Computed values

With PBE+D3(BJ), we obtain for trigonal AsI3 [No. 162] a cell length a of 7.067 Å, a lattice parameter c of 6.794 Å, a density ρ of 5.150 g/cm3, an average nearest-neighbor distance of 2.869 Å and an average layer-to-layer distance of 6.794 Å. When AsI3 (R-3) is measured, the density is 4.69 g/cm³ (298 K).
Calculations on rhombohedral Al3Ta3N8 [No. 166] with DFT-PBE yield a cell length a of 6.024 Å and a lattice parameter c of 14.77 Å.
With DFT-PBEsol, we obtain for rhombohedral CuAgBr2 [No. 160] a cell length a of 4.053 Å, a lattice parameter c of 21.00 Å, a density ρ of 5.523 g/cm3, an average nearest-neighbor distance of 2.468 Å and a minimum interatomic distance of 2.410 Å.
With DFT-PBEsol, we obtain for Ge replacing Ga in trigonal ScInGa2O6 [No. 164] (1 out of 6) a cell length a of 3.328 Å, a lattice parameter c of 11.85 Å, a mean dopant-site bond length (CN = 5) of 1.876 Å and an atomic volume change ΔΩ/Ω0 of 1.028 %.